Simulation summary

| crystal | symmetry | theory | remark | formation energy [eV/atom] | measured |
|---|---|---|---|---|---|
| YScGa₆ | P4/mmm | WC | - | -0.57 | - |
| NiCo₃Si₈ | Cmmm | SevenNet-0 (machine-learned potential) | - | -0.46 | - |
| Co₃Ni₅ | I4̄m2 | HSE06 | - | -0.14 | - |
| HfPtSe₂Te₂ | C2/m | PET-MAD-S 1.6 (machine-learned potential) | doubtful: it includes the strain energy of another functional's geometry | -0.78 | - |
| Rb2LiCrI6 | P-3m1 | MACE-MPA-0 (machine-learned potential) | - | -1.15 | - |
| SnSi₅ | P2/c | optB88-vdW | doubtful: it includes the strain energy of another functional's geometry | 0.11 | - |
| IrPt₂NiAl₄ | Cmmm | PBEsol | - | -0.85 | - |
| Zr₄LiC₂Bi | P6̄m2 | HSE06 | doubtful: it includes the strain energy of another functional's geometry | -0.61 | - |
| SrCaCuN | Cmcm | SevenNet-l3i5 (machine-learned potential) | - | -0.45 | - |
| MoPt3Se8 | C2/m | LDA | doubtful: it includes the strain energy of another functional's geometry | -0.29 | - |
| Cd₂InVAs₄ | I4̄ | rSCAN | doubtful: it includes the strain energy of another functional's geometry | -0.15 | - |
| Mn₄Co₃Fe | P4/mmm | r²SCAN | doubtful | -0.07 | - |
| TaNb | Pmm2 | r2SCAN+SOC | - | 0.00 | - |
| chromium aluminum carbide (Cr₂AlC) | R3m | RPA@PBEsol | doubtful: it includes the strain energy of another functional's geometry | -0.17 | - |
| FeRuAg₂O₈ | I4̄ | LDA | doubtful: it includes the strain energy of another functional's geometry | -0.88 | - |
| Mg₃La₂O₆ | R3m | PBEsol | - | -2.80 | - |
| Al₃P₂As | C2/c | LDA | doubtful: it includes the strain energy of another functional's geometry | -0.35 | - |
| Zr2AgNiCu2In2 | P-4m2 | PBEsol | - | -0.30 | - |
| CaAl2P2 | P63/mmc | HSE06 | - | -0.85 | - |
| CsAcS2 | P63/mmc | HSE06 | - | -2.05 | - |
| Pd₁₅AgSn₄ | P4/mmm | r²SCAN | - | -0.40 | - |
| Ti₃Si | Pm3̄n | rev-vdW-DF2 | - | -0.46 | - |
| lithium orthoantimonate (Li₃SbO₄) | I4/mmm | PBEsol | - | -1.85 | - |
| silver thioarsenate (Ag₃AsS₄) | I4̄2m | r²SCAN | - | -0.15 | - |
| C₁₄H₂₀MnN₂O₁₀ | P1̄ | rVV10 | - | -0.61 | - |
| BaCaPCl | R3m | r²SCAN | - | -1.90 | - |
| NaO4Cl | P42/nmc | r2SCAN+D4 | doubtful: it includes the strain energy of another functional's geometry | -0.65 | NaO4Cl (Cmcm): formation enthalpy = -383.3 kJ/mol (298 K) |
| NbRe₃S₂Se₆ | P6̄m2 | LDA | doubtful: it includes the strain energy of another functional's geometry | -0.36 | - |
| CdMnSi | P4/nmm | LDA | doubtful: it includes the strain energy of another functional's geometry | 0.03 | - |
| Ir4In3Pb3 | P2/m | PBEsol | - | 0.12 | - |
| HfZrTiPtS₈ | P2/m | rev-vdW-DF2 | - | -1.29 | - |
| MnAu₂Ga | Fm3̄m | OFR2 | - | -0.12 | - |